First-principles data

LiBaGaP2 (I-4m2), (100) surface, 7.9 Å film | DFT (r2SCAN) | calculated min. direct gap: 0.512 eV
BaTiO3 (Pm), neutral Ba self-interstitial, relative to the pure elements, supercell of 30 atoms | MACE-MPA-0 (machine-learned potential) | defect formation enthalpy ΔHf: 8.1 eV
CoTi, (110) thin film, about 8 Å thick, with gallium in place of the outermost titanium | DFT-PBE | total magnetic moment per atom: 0.2 Bohr magnetons per atom
ordered W0.25Mo0.75N (P-3m1), Ta on the W site, on 1 of 4 sublattice sites | DFT-PBE | unit-cell parameter a: 2.863 Å | lattice parameter c: 11.48 Å | average of the 6 shortest interatomic distances from the doping site: 2.231 Å | lattice volume change on a per-atom basis: 0.387 %
CdHgSSe (P3m1) | MACE-MPA-0+D3(BJ) (machine-learned potential) | V/N: 27 Å^3/atom
wurtzite InP (P63mc), (11-20) surface, 4.1 Å film | DFT (r2SCAN) | E_vac − E_CBM: 3.5 eV [measured: InP (zincblende, F-43m): electron affinity = 4.35 eV (300 K)]
Cu2Al3 (P-3m1) | DFT-PBEsol | V/N: 14 Å^3/atom
diamond cubic Sn, substitutional P, on 1 of 32 sublattice sites | DFT-PBEsol (remark: doubtful) | substitution energy E_sub: 0.5 eV